PBE+D3 predicts that rocksalt magnesium selenide has an elastic constant C11 of 123.3 GPa.